gas-phase reaction SiF3CH3 → CH3 + SiF3 / a collision-limit estimate on ωB97M-V//PBE0-D3(BJ) with Lindemann falloff (remark: not checked against measurements) / lg(k_upper / s⁻¹) at 300 °C, 100 Pa of N2: -21.2